Calculated properties

HISS run on C on O's site near the interface of amorphous HfO2 on amorphous InGaZnO4, 6.7 Å into the amorphous InGaZnO4 from interface 1 (remark: one site in one model; one charge is only metastable; the glass itself may hold the carrier; includes a wider rearrangement of the stack; an unsure charge correction; the same calculation in HSE06 missed its lab check) finished: E(+6/+4) − EV, with EV of amorphous InGaZnO4 = 4.50 eV, E(+6/+2) − EV, with EV of amorphous InGaZnO4 = 3.71 eV
TASK run on O-site N with added H close to the a-SiO2/a-InGaZnO4 interface, 6.5 Å into the amorphous InGaZnO4 from interface 1 (remark: one site in one model; one charge is only metastable; the glass itself may hold the carrier; the same calculation in HSE06 missed its lab check) finished: E(+1/0) − EV, with EV of amorphous InGaZnO4 = -0.01 eV
HSE run on N_O point defect close to the interface of amorphous Al2O3 on amorphous InGaZnO4, 1.8 Å into the amorphous InGaZnO4 from interface 2, at a site bonded to 2 In + 2 Zn (remark: one site in one model; a metastable level; includes a wider rearrangement of the stack; not converged with the cell's size; this method missed its lab check) finished: E(+2/+1) − EV, with EV of amorphous InGaZnO4 = 1.55 eV, (+2/+1) charge transition level below the CBM of amorphous InGaZnO4 = 1.07 eV, E(+2/+1) − EV, with EV of amorphous Al2O3 = 1.44 eV, (+2/+1) charge transition level below the CBM of amorphous Al2O3 = 4.00 eV